Calculated properties

GGA-PBE run on Ag (remark: doubtful) finished: electronic DOS in a window of about ±0.4 eV centered on the Fermi energy = 0.314 states/eV per atom
GGA-PBEsol run on orthorhombic NiZnAs2Te2 [Pmn21] finished: electronic DOS in a window of about ±0.4 eV centered on the Fermi energy = 0.262 states/eV per atom
GGA-PBE run on monoclinic Pt5SSe5Te4 [Cm], antimony incorporated on the platinum sublattice (next to 2 Se and 4 Te), 10% Sb-doped finished: electronic DOS in a window of about ±0.4 eV centered on the Fermi energy = 0.324 states/eV per atom
GGA-PBE run on tetragonal AgO [P42/mmc], ε_biaxial = -0.8%, strain plane (001) (remark: doubtful: the average over energy may be far from the value at the Fermi level itself, and can even change the other way) finished: electronic DOS in a window of about ±0.4 eV centered on the Fermi energy = 0.527 states/eV per atom
GGA-PBEsol run on delafossite PdCoO2 finished: electronic DOS in a window of about ±0.4 eV centered on the Fermi energy = 0.398 states/eV per atom
GGA-PBEsol run on CrTaSe4 [P-6m2], neutral Ta vacancy, 24-atom cell (remark: doubtful) finished: electronic DOS in a window of about ±0.4 eV centered on the Fermi energy = 0.377 states/eV per atom
WC run on Fe2CoNiB4 [Pm] finished: electronic DOS in a window of about ±0.4 eV centered on the Fermi energy = 0.560 states/eV per atom, spin polarization near the Fermi level = -39.04 %, largest atomic spin magnetic moment = 0.701 μB
GGA-PBE run on tetragonal NaZnSb [P4/nmm], gold incorporated on the zinc sublattice, 1 in every 8 substituted finished: electronic DOS in a window of about ±0.4 eV centered on the Fermi energy = 0.157 states/eV per atom